r²SCAN run on MgB2C2 [Pnnm] (remark: without LO-TO splitting) finished: highest optical phonon frequency at Γ = 1164 cm-1
r²SCAN run on BiSc3S6 [No. 11] finished: volume per atom = 21.0 Å³ per atom
HSE06+SOC run on ullmannite-type BiIrSe, negative charge carriers (e⁻) finished: thermopower at 900 K for a doping level of 1e+18 cm⁻³ = -498 μV/K, thermopower at 900 K for a doping level of 1e+19 cm⁻³ = -516 μV/K, thermopower at 900 K for a doping level of 1e+20 cm⁻³ = -327 μV/K, thermopower at 900 K for a doping level of 1e+21 cm⁻³ = -163 μV/K
r²SCAN run on ScAlN2 [No. 26], T/K = 600 finished: phonon thermal conductivity along the a axis = 28 W m⁻¹ K⁻¹, κ_ph ∥ b = 18 W m⁻¹ K⁻¹, c-axis lattice thermal conductivity = 26 W m⁻¹ K⁻¹
HSE06+SOC run on orthorhombic PdSe2 finished: S_undoped(300 K) with DOS scattering = -355 μV/K, S_undoped(600 K) with DOS scattering = -132 μV/K, S_undoped(900 K) with DOS scattering = -35 μV/K
r²SCAN run on CaMgAg [No. 62] finished: Eliashberg coupling constant λ = 0.24, proportion of the total e-ph coupling strength λ carried by the three lowest-lying branches = 21 %, superconducting transition temperature = 0.00 K, anisotropic T_c = 0.00 K, electronic specific heat coefficient γ including electron-phonon enhancement = 4.5 mJ/(K² mol of formula units), sum of the spin-up and spin-down DOS at the Fermi energy = 0.51 per eV per atom
r²SCAN run on HoHO [No. 216] finished: static k value = 14.7
r²SCAN run on SrGa4O7 [No. 15], O(1s) photoemission peak, reference: IrO2, in space group 136 finished: binding energy with respect to the top of the valence band = 528.78 eV, XPS chemical shift = -1.22 eV, initial-state contribution to the core-level shift = -3.30 eV, BE shift due to core-hole screening = 2.08 eV
r²SCAN run on Sc3Rh4In [No. 166] finished: electrical resistivity along the a axis at 300 K = 19 μΩ cm, ρ (I ∥ c) at 300 K = 16 μΩ cm
r²SCAN run on β-Y2NCl3 finished: Fröhlich coupling constant α for electrons = 3.39, electron polaron binding energy = 154 meV, polaron mass for electrons = 3.6 mₑ, average LO phonon energy = 43 meV
r²SCAN run on Sr(NH2)2 [No. 141] (remark: has imaginary modes) finished: static k value = 7.4
r2SCAN+U and HSE06 run on Ba2FeRuO6 [No. 225] finished: strongest IR peak position = 185 cm-1, IR intensity of the most intense mode = 10160 km/mol, sum of infrared (IR) band intensities = 16904 km/mol, wavenumber of the highest-lying longitudinal polar phonon = 680 cm-1